Computed values

Ni5Si (space group Cmmm, No. 65), +0.8% (001) biaxial strain | PBEsol | density of states within about 0.2 eV of the Fermi energy 1.182 states/eV per atom | spin polarization near the Fermi level -22.33 % | largest local magnetic moment (spin contribution) 0.156 Bohr magnetons | ΔE vs. the undeformed cell 0.858 meV atom⁻¹ | average in-plane stress (tensile positive) 1.870 GPa
Ir8Si (space group I4/mmm, No. 139), in the unit cell of Ni8Si | HSE06 | density of states within about 0.2 eV of the Fermi energy 0.660 states/eV per atom